{"formula": "La6Pt2AuN", "sg": "P21/c", "xc": "DFT (r2SCAN)", "heat of formation [eV/atom]": -0.97}
{"formula": "ZrCu8In3", "sg": "P3m1", "xc": "DFT (r2SCAN)", "heat of formation [eV/atom]": -0.10}
{"formula": "TlBiVBr6", "sg": "P-31c", "xc": "r2SCAN+U+rVV10", "heat of formation [eV/atom]": -0.95}
{"formula": "MgNi5B2", "sg": "Immm", "xc": "DFT (r2SCAN)", "heat of formation [eV/atom]": -0.24}
{"formula": "MgNi2Pt9", "sg": "P4/mmm", "xc": "DFT (r2SCAN)", "heat of formation [eV/atom]": -0.27}
{"formula": "ScHf2Co", "sg": "Cmcm", "xc": "DFT (r2SCAN)", "heat of formation [eV/atom]": -0.08}
{"formula": "Ba2BiMgSe5", "sg": "Cmc21", "xc": "r2SCAN+rVV10", "heat of formation [eV/atom]": -1.46}
{"formula": "Am3AsSe2", "sg": "Immm", "xc": "r2SCAN+rVV10", "heat of formation [eV/atom]": -1.89}
{"formula": "SrPu4O12", "sg": "C2/m", "xc": "r2SCAN+U", "heat of formation [eV/atom]": -2.80}
{"formula": "TlCu2F8", "sg": "I422", "xc": "DFT (r2SCAN)", "heat of formation [eV/atom]": -1.75}
{"formula": "ScVSn", "sg": "P4/nmm", "xc": "DFT (r2SCAN)", "heat of formation [eV/atom]": -0.42}
{"formula": "Ti3Pd2Al3", "sg": "Immm", "xc": "DFT (r2SCAN)", "heat of formation [eV/atom]": -0.60}